Calculated properties

We ran the study of a defect in HSE06 (with r2SCAN's lattice and size correction) on the point defect La_Ca in SrCaGaTaO6 (space group Pc, No. 7) and found that its La's donor level below the conduction-band bottom, by HSE06 is 0.63 eV and its defect's deepest level by HSE06, from the nearer band edge is 0.63 eV.

When La on Zn's site in ZnO (space group P63) is calculated with a hydrogen-like model (on r2SCAN's band mass) (remark: a hydrogen-like estimate), the La's donor level below the conduction-band bottom, by HSE06 is 0.04 eV and the defect's deepest level by HSE06, from the nearer band edge is 0.04 eV.

We ran the study of a defect in HSE06 (with r2SCAN's lattice and size correction) on the point defect La_Ca in Ca3PN (space group Pnma, No. 62) and found that its La's donor level below the conduction-band bottom, by HSE06 is 0.07 eV and its defect's deepest level by HSE06, from the nearer band edge is 0.07 eV.